(010) SrZnSb2 surface (Pnma), 10.9 Å thick film
functional: DFT-HSE06
calculated E_g: 0.00 eV

Ni6AuAg3In2 (P3m1)
functional: DFT-HSE06
calculated E_g: 0.00 eV